otherwise H-covered Si(110), those unreacted Si-H bonds that were held in place (9 per cell) around the step SbH3(g) → SbH2* + H* (at two bonded surface atoms (bare Si and bare Si)), 1.3 nm² cell by finite-field PBEsol (remark: not checked against measurements; each bond is taken as a local mode) => summed IR stretch intensity (before the step, E ⊥ surface) 67 km/mol